crystal	symmetry	case	functional	remark	m_e* [mₑ]	lab value
Cd₃Cu₂P₁₀	R3m	-	DFT-PBE	-	0.23	-
Ge₂SbScTe₅	P3m1	biaxial ε_∥ = +0.5%, (10-10) plane	DFT (LDA)	doubtful: the k-points may have missed a band edge, or a crossing of bands	0.46	-
SSe₅Sn₃	-	free-standing 2D crystal, strained +2% along both in-plane axes	revPBE	doubtful	0.36	-
NaSbTe₂	R-3m	+1.2% strain applied along the [0001] axis	PBE+D3(BJ)	-	0.13	-
RbCdF3	Pm-3m	-0.75% biaxial strain in the (110) plane	DFT-r2SCAN	-	0.44	-
fluorite titania	Fm-3m	-	DFT-PBEsol	-	0.67	TiO2 (anatase, I41/amd): electron mass = 1 m_e (single crystal)
HfPtS₄	P2/m	-1.5% strain applied along the [001] axis	PBE+D3(BJ)	-	0.45	-
AlNbO₄ (aluminium niobate)	I4₁/a	-	DFT-PBE	-	1.80	-
21R-carborundum	-	biaxial ε_∥ = +0.8%, (10-10) plane	DFT-PBEsol	-	0.46	unstrained SiC (α, wurtzite, P63mc): electron mass = 0.6 m_e
CuLiO	Cmme	-	DFT-PBE	-	0.55	-
BiLiO₆Sn₂	R3	8 GPa	DFT-PBEsol	-	0.87	-
Zn4GeSiO8	I-4	-	mBJ	-	0.41	-
CaCdS₃Zn	P3m1	-	GLLB-SC	-	0.22	-
MgO₂Zn	R-3m	-	DFT-r2SCAN	-	0.29	-
AgAlF₅K	Pmmm	-	DFT-PBE	-	0.66	-
Pb3ZrTi2O9	Pmm2	+2% biaxial strain in the (001) plane	DFT-PBEsol	doubtful	1.08	-
Ga4PNSb2	I-4	-	PBEsol+D3(BJ)	-	0.06	-
CdPb₅Te₆	C2/m	-	DFT-PBEsol	doubtful: the gap is so narrow that the bands may be inverted	0.17	-
AlInO₃	R-3	-	WC	-	0.26	-
InN₄ScY₂	R3m	(11-20)-plane biaxial strain: +2.4%, cell clamped out of plane	DFT-PBEsol	-	0.36	-
BiCl₃I₃Sb	P3	-	RPBE+D3	-	0.52	-
K2CuAs	Cmcm	-2.25% biaxial strain in the (001) plane, other dimensions held	DFT-PBE	-	0.43	-
SnZnS2	P-6m2	-	rev-vdW-DF2	-	0.67	-
GeSiO4	P21	-	DFT-PBE	-	0.59	-